Simulation summary

When the (100) face of ordered Cd0.5Zn0.5Te (Pmn21, orthorhombic) (9.0 Å slab) is calculated with BLYP+D3(BJ), the electron affinity is 3.10 eV.
When the (010) face of Ta2O5 (Cmmm, orthorhombic) (19.5 Å slab) is calculated with r2SCAN+rVV10, the electron affinity is 4.56 eV. Experiment gives Ta2O5 (phase not stated) an electron affinity of 3.3 eV.
We ran DFT-r2SCAN on the (010) face of orthorhombic Ag2SO4 (8.5 Å slab) and found that its electron affinity is 4.66 eV.
We ran DFT-PBE on the (110) surface of GaPO4 (C2221) (9.9 Å film) and found that its electron affinity is 3.95 eV.
We ran HSE06@PBE on the (11-20) face of ferroelectric NbLiO3 (10.3 Å slab) and found that its electron affinity is 3.01 eV. Experiment gives NbLiO3 (R3c) an electron affinity of 1.5 eV.
When the (001) surface of rock-salt AgCl (Fm-3m) (10.9 Å film) is calculated with HSE06@PBE, the electron affinity is 4.14 eV. Measurements on AgCl (Fm-3m) find an electron affinity of 3 eV.
When an isolated sheet of MoSeTe (P63mc, hexagonal) (2 layers thick) is calculated with DFT-PBE (remark: doubtful), the electron affinity is 4.78 eV.
When an isolated sheet of BiSbS3 (Cm, monoclinic) (number of layers: 1) is calculated with PBE+D3, the electron affinity is 4.87 eV.